Computed values

Crystal & Space group & System & Method & Remark & Isotropic ¹³⁹La hyperfine coupling a [MHz] & Axial ¹³⁹La hyperfine coupling b (A∥ = a + 2b) [MHz] \\
\hline
hexagonal La2O3 & P-3m1 & F on O's site next to a vacancy of La, charge -3, spin 1/2, on the O site with 4 La at a mean 2.39 Å, about Cs symmetry, nucleus: La with 7 O at 2.33 to 2.70 Å, 3.87 Å from the atom with the most spin, mean of 2 alike & DD-PBE0 on HSE06 geometries & hardly checked against measurements for such a metal; the orbital term is left out, and may be large; the isotropic part lacks core polarization & 18.0 & -0.29 \\